Calculated properties

At the r2SCAN+U level, V2Cu5O10 [P-1] shows a K_0 of 84 GPa.